Calculated properties

Within r2SCAN+U, zinc-blende CoO (F-43m) is found to have a D_calc of 5.25 g/cm^3 and a decomposition energy (negative if stable) of -69 meV per atom. When CoO (Fm-3m) is measured, the density is 6.438 g/cm³ (298 K).